Simulation summary

Cd5SSeTe3 [R3m], -0.8% uniaxial strain along [0001]
functional: PET-OMAD-S (machine-learned potential)
cell volume per atom: 31 Å³/atom

cubic intermetallic Ir$_{3}$In [Pm-3m]
functional: LDA
ν$_{H}$: 0.344
v$_{L}$ (polycrystal): 4.747 km s⁻¹
polycrystalline shear wave velocity: 2.316 km s⁻¹
θ$_{D}$ from the mean sound velocity: 313.6 K

cubic intermetallic InSnBi [F-43m]
functional: r²SCAN+rVV10+SOC
cell volume per atom: 33 Å³/atom

trigonal intermetallic Ru$_{2}$Ni [P-3m1]
functional: TM
formation energy: 0.2 eV per atom